HfScN2 [P4/mmm] | WC (remark: doubtful: it includes the strain energy of another functional's geometry) | ΔE_mix vs. Fm-3m HfN and Fm-3m ScN -86.86 meV atom⁻¹
Bi2Br3Cl3, sheet | DFT (PBEsol) (remark: doubtful: the cell and its end members may not have kept one structure) | mixing enthalpy ΔH_mix with respect to BiBr3 and BiCl3 in the same 2D structure 0.922 meV atom⁻¹
ZnCl2 [Pna21], (100) surface, 9.6 Å film | DFT (PBEsol) | CBM depth below vacuum 3.86 eV
monoclinic magnesium metasilicate [C2/m, #12] | DFT (PBEsol) | static εr 12.5 [measured: MgSiO3 (enstatite, Pbca): static permittivity = 8 (typical rounded value, at MHz to GHz)]
trigonal CaGaGeH [P3m1, #156], (11-20) surface plane, 4.2 Å film | DFT (PBE) | ionization potential (IP) 4.06 eV
rhombohedral Ta3CN2 [R32, #155] | DFT (r2SCAN) | density of states within about 0.4 eV of the Fermi energy 0.427 states/eV per atom
spinel cadmium gallium oxide [Fd-3m, #227] | SevenNet-l3i5 (machine-learned potential) | formation energy from the elements -1.64 eV/atom [measured: formation enthalpy = -1355 kJ/mol (298 K)]
orthorhombic tantalum niobium nitride (TaNbN2) [Pmc21, #26], (010) surface plane, 17.2 Å film | rev-vdW-DF2 | density of states within about 0.2 eV of the Fermi energy 0.362 states/eV per atom
trigonal Al3PAs2 [P3m1, #156], (11-20) surface plane, 9.9 Å film | HSEsol | computed band gap 1.52 eV
monoclinic Al2GeSiO7 [Cm, #8], (010) surface plane, 3.9 Å film | SCAN | ionization potential (IP) 5.98 eV
trigonal strontium cadmium antimonide (SrCd2Sb2) [P-3m1, #164], (11-20) surface plane, 9.6 Å film | DFT (PBE) | CBM depth below vacuum 3.35 eV
Na4Li2CdCl8 [I4/mmm] | SevenNet-0+D3(BJ) (machine-learned potential) | formation energy from the elements -1.83 eV/atom
rhombohedral Cd5S3SeTe [R3m, #160], (11-20) surface plane, 6.4 Å film | DFT (PBEsol) | specific surface energy 0.36 J/m^2
orthorhombic Ta-W compound TaW2 [Fmmm, #69], (001) surface plane, 13.5 Å film | DFT (PBEsol) | workfunction 4.88 eV
SrFe2As2 [I4/mmm], (101) surface, 7.5 Å film | DFT (PBE) (remark: doubtful) | workfunction 3.45 eV
Nb5CrGa2 [P-4m2] | RPBE (remark: doubtful: it includes the strain energy of another functional's geometry) | ΔE_mix vs. Pm-3n Cr3Ga and Pm-3n Nb3Ga 29.41 meV atom⁻¹